Within GFN1-xTB (tight binding), GaAl5P5As (Cm) (at 3 GPa) is found to have an average volume per atom of 21 A^3/atom.

Within DFT-HSE06, CuGaCl4 (I-4) is found to have a calculated band-gap energy of 3.9 eV.

Within r2SCAN+rVV10, WSTe (P3m1) (remark: without LO-TO splitting) is found to have a highest phonon wavenumber at q = 0 (without LO–TO splitting) of 367 cm-1.

Within DFT-PBEsol, Ge3Se5O (P1) (remark: doubtful) is found to have a relative permittivity εr (electronic contribution, averaged over directions) of 10.21 and an orientationally averaged refractive index in the long-wavelength limit of 3.195.

Within DFT-r2SCAN, Ta3W2 (I4/mmm) is found to have an average volume per atom of 17 A^3/atom.

AlRh (I4_1/amd) was studied in DFT-PBEsol, where its resistivity–mean free path product in the basal plane equals 7.671 10⁻¹⁶ Ω m² and its ρλ along the c-axis equals 7.833 10⁻¹⁶ Ω m².

Within r2SCAN-L, FeGa2Si (P6_3/mmc) is found to have an average volume per atom of 14 A^3/atom.

Within DFT-HSE06, Ru2Ir3Ag (P4/mmm) is found to have a C33 of 389.8 GPa, a C44 of 136.9 GPa, a Poisson's ratio (Voigt–Reuss–Hill average) of 0.261, a polycrystalline longitudinal sound velocity of 5.362 km s⁻¹, a polycrystalline shear wave velocity of 3.052 km s⁻¹ and a Debye temperature ΘD from the average sound velocity of 416.4 K.